Calculated properties

With N12, we obtain for the (010) face of ZrTi$_{2}$SiO$_{8}$ (space group Cmmm) (9.7 Å film) an ionization energy of 6.64 eV.
With r2SCAN+rVV10, we obtain for the (10-10) face of YbNiAl (space group P-62m) (5.7 Å film) a work function of 3.04 eV.
Calculations on Mg2Pd3Pb (space group C2/m) with HSE yield a calculated band gap of 0.00 eV.
Calculations on hexagonal MoSi$_{2}$ with mBJ yield a calculated gap between filled and empty levels of 0.111 eV.
Calculations on a neutral Bi-on-S antisite (site 2 of 3) in a sheet of Bi5SbS3Te6 (30-atom cell) with r²SCAN yield a height between the outermost atoms of 7.899 Å, a mean outward shift of the defect site's first shell of neighbours of -0.023 Å and a largest shift of a host atom of 0.301 Å.
Calculations on a Mo dopant on a Sn site in IrSn (space group P-3m1) (1 in 18) with vdW-DF yield a density of states within about 0.4 eV of the Fermi level of 0.429 states/eV per atom.
With GGA-PBEsol, we obtain for a Cl dopant on a Se site (next to 4 Cd) in Cd$_{3}$ZnS$_{2}$Se$_{2}$ (space group P3m1) (1 in 8) a calculated widest gap near the Fermi level of 0.454 eV and a calculated gap between filled and empty levels of 0.000 eV.
With LDA, we obtain for As substituting for N in MgHf3N (space group Cmcm) (16.7% As) a density of states within about 0.4 eV of the Fermi level of 0.588 states/eV per atom.